compound	space group	functional	average interband ε₂ between 800 and 2500 nm
Pd3Cu2Zn4	#12	r²SCAN	22